tetragonal BaPa2P4 (space group I-42d, tetragonal) was studied in PBEsol, where its E_f equals -1.06 eV per atom. Within r2SCAN, monoclinic CaWN2 (space group P21/m, monoclinic) is found to have a mean atomic volume of 11.5 Å³/atom. Zr on Al's site in CaAlSbTe (space group P63mc) was studied in the study of a defect in HSE06 (with r²SCAN+rVV10's lattice and size correction), where its HSE06 zirconium donor ionization energy equals 0.78 eV, its HSE06 acceptor ionisation energy of the defect, measured from the top of the valence band equals 1.32 eV and its deepest defect transition level measured from the nearer of the VBM and CBM (HSE06) equals 0.78 eV. Within r2SCAN, Gd(OH)Se (space group P21/m) is found to have a mean atomic volume of 17.4 Å³/atom. tetragonal KGd3O4Br2 (space group P4/mmm, tetragonal) was studied in r²SCAN+rVV10 (remark: the magnetic order is undecided), where its maximum local magnetic moment equals 6.89 Bohr magnetons, its saturation magnetization equals 0.41 T and its min(E_non-FM) − E_FM equals -4 meV per magnetic atom. Within HSE06, Ir5PtIn3SnS4 (space group P2) is found to have a mean atomic volume of 18.1 Å³/atom. orthorhombic CsRuRh3GeAs2 (space group Cmmm, orthorhombic) was studied in r2SCAN, where its surface energy γ of the lowest-energy face in its most stable termination equals 0.31 J/m². Within r2SCAN, orthorhombic BaCe2O4 (space group Cmcm, orthorhombic) (remark: the magnetic order is undecided) is found to have a magnetic moment of 0.00 Bohr magnetons per atom. Within DD-r²SCANH with spin-orbit coupling, triclinic W4(N2H)(N3)23 (space group P1, triclinic) is found to have a calculated bandgap of 2.84 eV. Within the study of doping limits (r²SCAN, against HSE06's band edges), monoclinic Li3Ga5N6 (space group Cm, monoclinic) is found to have a p-type doping limit relative to the valence band maximum of 1.59 eV, an n-type doping limit below the CBM of 0.35 eV and a lower of the two doping limits, each measured into the gap from its band edge of 0.35 eV. Within r2SCAN, the (110) triclinic Nb3V7O20 surface (space group P1, triclinic) is found to have a surface energy σ of 0.83 J/m². tetragonal KAl6O2N5 (space group P-4m2, tetragonal) was studied in HSE06, where its calculated bandgap equals 4.90 eV. orthorhombic KAlO2 (space group Pna21, orthorhombic) was studied in r2SCAN, where its mass per unit volume equals 2.80 g/cm3, its formation energy ΔE_cp relative to the most competing phases equals 7 meV per atom and its cohesive energy of the solid equals 5.33 eV per atom. the (111) cubic Cs3GdF6 surface (space group Ia-3, cubic) was studied in r²SCAN+rVV10, where its surface energy σ equals 0.26 J/m². Within r²SCAN+rVV10, the (101) orthorhombic Ba3AuO4 surface (space group Pmma, orthorhombic) (remark: may be polar) is found to have a surface energy σ of 0.90 J/m². Within r2SCAN, the (100) surface of BeCdGe2P4 (space group I-4) is found to have a r²SCAN adsorption energy E_ads of molecularly adsorbed H2 of -0.07 eV.